Calculated properties

Within PBEsol on HSE06 geometries, interstitial H (charge +1; 4.0 Å into the amorphous HfO2 from the interface; nearest its centre are H at 0.0 Å, O at 1.0 Å and O at 2.0 Å) in a stack of amorphous HfO2 on an amorphous SiO2 substrate (remark: atoms' shifts narrowly missed their lab check; one small model of the interface; includes a wider rearrangement of the stack) is found to have a defect-induced initial-state O 1s binding-energy shift for one atom 3.4 Å from the defect center (higher-valued of 2 site types at that distance) of 0.66 eV, an initial-state Hf 4f BE with the defect minus that without it, for one atom 3.4 Å from the defect center of 0.32 eV and an initial-state O 1s BE with the defect minus that without it, for one atom 3.5 Å from the defect center of 0.20 eV.

Within PBEsol on HSE06 geometries, a regular Si-Si bond with added F (charge +1; 0.2 Å into the amorphous SiO2 from the interface; nearest its centre are F at 0.1 Å, Si at 1.7 Å and Si at 1.7 Å) in a stack of SiO2 on Si(001) (remark: atoms' shifts narrowly missed their lab check; one small model of the interface) is found to have an initial-state O 1s BE with the defect minus that without it, for one atom 3.9 Å from the defect center of 0.38 eV, an initial-state Si 2p BE with the defect minus that without it, for one atom 4.0 Å from the defect center of 0.63 eV, an initial-state Si 2p BE with the defect minus that without it, for one atom 4.3 Å from the defect center of 0.35 eV, an initial-state O 1s BE with the defect minus that without it, for one atom 4.5 Å from the defect center of 0.52 eV, an initial-state O 1s BE with the defect minus that without it, for one atom 4.8 Å from the defect center of 0.51 eV and an average initial-state Si 2p BE shift due to the defect for 2 atoms 4.8 Å from its center of 0.33 eV.

Interstitial H (charge 0; spin moment 1 μB; 1.2 Å into the amorphous SiO2 from the interface at the Si face (0001) of 4H-SiC; nearest its centre are H at 0.0 Å, C at 1.1 Å and H at 1.8 Å) in a stack of SiO2/4H-SiC (polar faces) was studied in PBEsol on HSE06 geometries (remark: atoms' shifts narrowly missed their lab check; one small model of the interface), where its initial-state O 1s BE with the defect minus that without it, for one atom 3.1 Å from the defect center equals 0.00 eV, its initial-state O 1s BE with the defect minus that without it, for one atom 3.2 Å from the defect center equals 0.03 eV, its initial-state O 1s BE with the defect minus that without it, for one atom 3.3 Å from the defect center equals 0.01 eV, its initial-state Si 2p BE with the defect minus that without it, for one atom 3.4 Å from the defect center equals 0.02 eV, its initial-state O 1s BE with the defect minus that without it, for one atom 3.5 Å from the defect center equals -0.01 eV and its initial-state O 1s BE with the defect minus that without it, for one atom 3.6 Å from the defect center equals 0.02 eV.